Computed values

amorphous InGaZnO4, In atom (bonded to 5 O; 3.44 Å from the defect) at interstitial H (charge -1; as H on metal; nearest metals Zn at 1.6 Å, Ga at 1.8 Å, Ga at 2.7 Å, In at 3.1 Å and Ga at 3.3 Å) | LAK on r²SCAN geometries (remark: such values missed their lab check, which had only other elements; a learned potential made the glass; usually not the lowest form at this charge) | quadrupole coupling C_Q of ¹¹⁵In: 175 MHz